r²SCAN+rVV10 shifted to the HSE06 gap run on hexagonal WMoTe2Se2 (space group P-6m2, no. 187) finished: refractive index at long wavelengths = 3.74, electronic permittivity = 14.0, refractive index at 589 nm = 4.18, birefringence at long wavelengths = 0.788, birefringence at 589 nm = 0.835, onset of direct absorption at 1 per μm = 1.61 eV
r²SCAN+rVV10 shifted to the HSE06 gap run on cubic SrCaAgSb (space group F-43m, no. 216) finished: refractive index at long wavelengths = 7.16, electronic permittivity = 51.2, refractive index at 589 nm = 2.68, onset of direct absorption at 1 per μm = 0.26 eV, computed onset above band gap = 0.07 eV, onset of direct absorption at 10 per μm = 0.47 eV
r²SCAN shifted to the HSE06 gap run on Tm3O4Cl (space group Cmcm) finished: refractive index at long wavelengths = 1.86, electronic permittivity = 3.46, refractive index at 589 nm = 1.89, birefringence at long wavelengths = 0.015, birefringence at 589 nm = 0.016, Abbe number = 49
r²SCAN+U+rVV10 shifted to the HSE06 gap run on trigonal RbCrSnCl6 (space group P312, no. 149) finished: refractive index at long wavelengths = 1.84, electronic permittivity = 3.38, refractive index at 589 nm = 1.90, birefringence at long wavelengths = 0.078, birefringence at 589 nm = 0.095, Abbe number = 17
r²SCAN+rVV10 shifted to the HSE06 gap run on monoclinic Cs3RbAg2P2 (space group Pm, no. 6) finished: refractive index at long wavelengths = 2.54, electronic permittivity = 6.45, refractive index at 589 nm = 3.12, birefringence at long wavelengths = 0.317, birefringence at 589 nm = 0.870, onset of direct absorption at 1 per μm = 1.84 eV
r²SCAN+rVV10 shifted to the HSE06 gap run on C6H8ClNO (space group P21/c) finished: refractive index at long wavelengths = 1.73, electronic permittivity = 3.01, refractive index at 589 nm = 1.77, birefringence at long wavelengths = 0.221, birefringence at 589 nm = 0.248, Abbe number = 27
r²SCAN shifted to the HSE06 gap run on Nd4FeOS6 (space group P63mc) finished: refractive index at long wavelengths = 2.44, electronic permittivity = 5.95, refractive index at 589 nm = 2.57, birefringence at long wavelengths = 0.109, birefringence at 589 nm = 0.212, onset of direct absorption at 1 per μm = 2.69 eV
r²SCAN+rVV10 shifted to the HSE06 gap run on monoclinic KAgSe2 (space group C2/c, no. 15) finished: refractive index at long wavelengths = 2.69, electronic permittivity = 7.22, refractive index at 589 nm = 3.68, birefringence at long wavelengths = 0.700, birefringence at 589 nm = 1.637, onset of direct absorption at 1 per μm = 1.75 eV
r²SCAN+rVV10 shifted to the HSE06 gap run on hexagonal Cs2KAs (space group P6_3/mmc, no. 194) finished: refractive index at long wavelengths = 2.63, electronic permittivity = 6.94, refractive index at 589 nm = 1.58, birefringence at long wavelengths = 0.057, birefringence at 589 nm = 1.072, onset of direct absorption at 1 per μm = 1.08 eV
r²SCAN+rVV10 shifted to the HSE06 gap run on orthorhombic Pb4SeS3 (space group Cmmm, no. 65) finished: refractive index at long wavelengths = 3.80, electronic permittivity = 14.5, refractive index at 589 nm = 4.72, birefringence at long wavelengths = 0.003, birefringence at 589 nm = 0.010, onset of direct absorption at 1 per μm = 0.94 eV
r²SCAN+rVV10 shifted to the HSE06 gap run on monoclinic Na2NdPmTe4 (space group P2/m, no. 10) finished: refractive index at long wavelengths = 2.66, electronic permittivity = 7.06, refractive index at 589 nm = 3.07, birefringence at long wavelengths = 0.175, birefringence at 589 nm = 0.337, onset of direct absorption at 1 per μm = 2.65 eV
r²SCAN+rVV10 shifted to the HSE06 gap run on triclinic C12H16Cl4N2O6Pt (space group P-1, no. 2) finished: refractive index at long wavelengths = 1.80, electronic permittivity = 3.25, refractive index at 589 nm = 1.87, birefringence at long wavelengths = 0.284, birefringence at 589 nm = 0.317, onset of direct absorption at 1 per μm = 2.75 eV
r²SCAN shifted to the HSE06 gap run on orthorhombic InAlN2 (space group Pmc2_1, no. 26) finished: refractive index at long wavelengths = 2.26, electronic permittivity = 5.09, refractive index at 589 nm = 2.37, birefringence at long wavelengths = 0.059, birefringence at 589 nm = 0.051, onset of direct absorption at 1 per μm = 2.58 eV
r²SCAN+U shifted to the HSE06 gap run on monoclinic Lu2MnTiO6 (space group P2_1/c, no. 14) finished: refractive index at long wavelengths = 2.17, electronic permittivity = 4.73, refractive index at 589 nm = 2.26, birefringence at long wavelengths = 0.071, birefringence at 589 nm = 0.092, Abbe number = 17
r²SCAN shifted to the HSE06 gap run on Rb3(B12H12)Br (space group R-3m) finished: refractive index at long wavelengths = 1.76, electronic permittivity = 3.08, refractive index at 589 nm = 1.78, birefringence at long wavelengths = 0.006, birefringence at 589 nm = 0.006, Abbe number = 42
r²SCAN+U+rVV10 shifted to the HSE06 gap run on orthorhombic Cs3CoO3 (space group Cmcm, no. 63) finished: refractive index at long wavelengths = 1.81, electronic permittivity = 3.27, refractive index at 589 nm = 1.85, birefringence at long wavelengths = 0.151, birefringence at 589 nm = 0.180, Abbe number = 24
r²SCAN shifted to the HSE06 gap run on Sr3Al2NpO9 (space group P-3m1) finished: refractive index at long wavelengths = 2.04, electronic permittivity = 4.16, refractive index at 589 nm = 2.11, birefringence at long wavelengths = 0.050, birefringence at 589 nm = 0.061, Abbe number = 18
r²SCAN shifted to the HSE06 gap run on orthorhombic Rb2ZrF6 (rubidium hexafluorozirconate) (space group Cmcm, no. 63) finished: refractive index at long wavelengths = 1.51, electronic permittivity = 2.29, refractive index at 589 nm = 1.52, birefringence at long wavelengths = 0.019, birefringence at 589 nm = 0.020, Abbe number = 90
r²SCAN shifted to the HSE06 gap run on YCuMgSe3 (space group P21/m) finished: refractive index at long wavelengths = 2.70, electronic permittivity = 7.31, refractive index at 589 nm = 2.99, birefringence at long wavelengths = 0.158, birefringence at 589 nm = 0.200, onset of direct absorption at 1 per μm = 2.10 eV
r²SCAN+rVV10 shifted to the HSE06 gap run on tetragonal PF5 (pentafluorophosphorane) (space group I4/m, no. 87) finished: refractive index at long wavelengths = 1.41, electronic permittivity = 1.98, refractive index at 589 nm = 1.41, birefringence at long wavelengths = 0.019, birefringence at 589 nm = 0.020, Abbe number = 130
r²SCAN+rVV10 shifted to the HSE06 gap run on C6H10Cl4N2Pt (space group P21/c) finished: refractive index at long wavelengths = 1.81, electronic permittivity = 3.27, refractive index at 589 nm = 1.86, birefringence at long wavelengths = 0.048, birefringence at 589 nm = 0.073, Abbe number = 21
r²SCAN shifted to the HSE06 gap run on tetrarooseveltite (bismuth orthoarsenate) finished: refractive index at long wavelengths = 2.16, electronic permittivity = 4.65, refractive index at 589 nm = 2.22, birefringence at long wavelengths = 0.025, birefringence at 589 nm = 0.026, Abbe number = 27; vs experimental value: refractive index = 2.2 (tetrarooseveltite, scheelite type, at 589 nm, mean index)
r²SCAN+U shifted to the HSE06 gap run on monoclinic CrTiF5 (space group C2/m, no. 12) finished: refractive index at long wavelengths = 1.53, electronic permittivity = 2.34, refractive index at 589 nm = 1.55, birefringence at long wavelengths = 0.067, birefringence at 589 nm = 0.081, Abbe number = 27
r²SCAN shifted to the HSE06 gap run on rhombohedral AgCu(SO4)2 (space group R-3, no. 148) finished: refractive index at long wavelengths = 2.51, electronic permittivity = 6.31, refractive index at 589 nm = 1.93, birefringence at long wavelengths = 0.262, birefringence at 589 nm = 0.417, onset of direct absorption at 1 per μm = 1.40 eV